DFT results

[LDA] ordered TiNbSe0.5S0.5 [Imma, no. 74]: volume per atom = 17 A^3/atom